Tl2SiSe3 [P-1] by a fit to the RPA's screening (on r²SCAN's bands) -> inverse range of the dielectric screening 1.17 Å⁻¹
Zn6S5 [I-4m2] by r²SCAN -> enthalpy of formation -0.80 eV/atom
Pt2CuZn [Fm-3m] by r²SCAN -> magnetization M 0.00 μB per atom
GaI [Cmcm] by HSE06+D3 -> enthalpy of formation -0.34 eV/atom